Simulation summary

1. Ti in P63/mmc, randomly placed P atoms on Ti sites, 6.2 per 100 lattice sites: PBEsol (remark: many defects may have changed form on relaxing; a cell changed shape, which a film might not allow) N(E<sub>F</sub>) 1.1 states/(eV atom)
2. amorphous InGaZnO4 (cooled at 3 K/ps), O atom (bonded to 2 In and 1 Zn; 3.06 Å from the defect) at an O vacancy (charge +2; the missing O was bonded to 1 In, 1 Ga and 1 Zn; nearest metals Ga at 2.2 Å, In at 2.3 Å, Zn at 2.3 Å, Zn at 2.7 Å and Zn at 3.2 Å): LAK on r2SCAN geometries (remark: such values missed their lab check; a learned potential made the glass) ¹⁷O QCC (C_Q) 4.36 MHz